PBE+U run on Co2MnNi3O8 (R-3m) finished: net magnetization = 0.07 μ_B/atom
AM05 run on Cu3Au-type MnPt3 finished: net magnetization = 1.04 μ_B/atom [expt.: saturation moment per atom = 1.03 μB (Cu3Au type, 77 K)]
GGA-PBEsol run on MnTi2SnO6 (R3, no. 146), (0001) in-plane biaxial strain of +2% finished: net magnetization = 0.50 μ_B/atom
LDA run on BaSrRu2O6 (P4/mmm, no. 123) finished: net magnetization = 0.29 μ_B/atom
HSE run on BaFe2HfO6 (P4/mmm, no. 123), cell parameters taken from BaAl2HfO6 finished: net magnetization = 1.00 μ_B/atom
PBE+U run on CuCoFeF6 (P321, no. 150) finished: net magnetization = 0.22 μ_B/atom
LDA run on CoPt (P-6m2, no. 187), cell parameters taken from CoCu finished: net magnetization = 0.98 μ_B/atom [expt.: unstrained CoPt (L1_0, P4/mmm): saturation moment per atom = 0.95 μB (sample only partially ordered, neutron diffraction)]
r²SCAN run on AuV3O8 (P21/m, no. 11) finished: net magnetization = 0.00 μ_B/atom
GGA-PBEsol run on FeLa2BiO6 (R-3, no. 148), uniaxial strain ε = -0.8% along [1-100] finished: net magnetization = 0.50 μ_B/atom
GGA-PBE run on HfTi2VO8 (Cmmm, no. 65), (010) in-plane biaxial strain of +1.6% finished: net magnetization = 0.08 μ_B/atom
GGA-PBE run on Ni (Fm-3m) finished: net magnetization = 0.68 μ_B/atom [expt.: saturation moment per atom = 0.604 μB (fcc, 0 K)]
LDA+U run on BiRuO3 (R3m, no. 160), cell parameters taken from BiAlO3 (remark: doubtful) finished: net magnetization = 0.00 μ_B/atom